Calculated properties

Ga5B3N6As2 in P3m1, #156
functional: hybrid DFT (HSE06)
calculated E_gap: 0.0 eV